| Formula | Symmetry | Theory | ΔEf [eV atom⁻¹] |
|---|---|---|---|
| PaAs | Fm-3m, No. 225 | GGA-PBEsol | -1.04 |
| Mg2PtO4 | Imma, No. 74 | r²SCAN | -2.02 |
| DyTiO3Cl | C2/m, No. 12 | r²SCAN+rVV10 | -3.48 |
| ordered Hf0.5Ti0.5C | R-3m, No. 166 | GGA-PBEsol | -0.91 |
| orthorhombic potassium thioantimonate | - | r²SCAN+rVV10 | -1.08 |
| CsLiS | P4/nmm | r²SCAN+rVV10 | -1.42 |
| Sc5AsS6 | P1, No. 1 | r²SCAN | -2.06 |
| PbNbO3F | P2_1/c, No. 14 | r²SCAN+rVV10 | -2.62 |